Calculated properties

Calculations on a neutral Pd vacancy in Pd2AuZn6 (P-62m) (27-atom supercell, elemental reference states) with WC (remark: doubtful: it includes the strain energy of another functional's geometry) yield a formation energy of 2.19 eV.